Simulation summary

r²SCAN-D4/SMD//B3LYP-D4 run on HF₂⁻-mediated Si–N bond scission in the SiBN model cluster SiF₃-NHBH₂ in water, extra explicit waters: 3, etchant: 1 M, mechanism: associative (remark: this method missed its lab check; the change with temperature is unreliable; ωB97M-V's Si-N barriers are far below those from measured etch rates) finished: log₁₀(k_TST/s⁻¹) per bond (80 °C, [etchant] = 1 M) = 5.8
r²SCAN on HSE06 geometries run on wurtzite AlN (space group P63mc), Li on Al's site next to O on N's site, charge +1, spin 1, about Cs symmetry, nucleus: Al with 4 N at 1.87 to 1.92 Å, 1.92 Å from the atom with the most spin, mean of 2 alike (remark: the isotropic part lacks core polarization) finished: isotropic hyperfine parameter a for ²⁷Al = -11.9 MHz, ²⁷Al dipolar hyperfine coupling b (A∥ = a_iso + 2b) = 0.83 MHz
DFT-r2SCAN run on gallium(III) nitride, Ge_Ga-Nᵢ pair, μ_tot(q = +1) = 1 μB, μ_tot(q = 0) = 0 μB (remark: such energies were too low in their lab check) finished: vertical emission energy for recombination of a conduction band electron with the defect in charge state +1 = 0.34 eV, vertical photoionization energy for electron emission from charge state 0 = 1.81 eV, photon energy of vertical emission on hole capture at charge 0, if radiative = 0.55 eV, Franck-Condon photoionization energy for hole release from charge +1 = 2.03 eV
RPBE//r²SCAN+rVV10 run on α-AlF₃(011̄2) with an added AlF₃ monomer, reaction Al(CH3COO)2* + F* + CH3COOH(g) → Al(CH3COO)3* + HF(g) at the added Al atom (originally bonded to 5 F), surface unit cell of 1.92 nm² (remark: not checked against measurements; a state is an ion pair, not a neutral adsorbed molecule; a state may be metastable) finished: reaction energy of ligand uptake = 0.63 eV